FeO3Tm in Pnma; r2SCANh; formation enthalpy: -2.95 eV per atom
Fe12O19Sr in P63/mmc; HSEsol; formation enthalpy: -1.88 eV per atom